Calculated properties

Ga-site vacancy with 2 H atoms added, near the interface of Al2O3 on (0001) GaN, interface 1 (Al2O3 on Ga-polar GaN(0001)), 3.4 Å into the GaN by r2SCAN (remark: one site in one model; the defect moves or rebonds away from this site; includes a wider rearrangement of the stack; not checked against measurements) → binding energy (positive if bound) relative to 2 separate atoms of interstitial H 5.1 Å into the GaN (Fermi level at the VBM of GaN) 2.46 eV, binding energy (positive if bound) relative to 2 separate atoms of interstitial H 5.1 Å into the GaN (Fermi level at mid-gap of GaN) 6.99 eV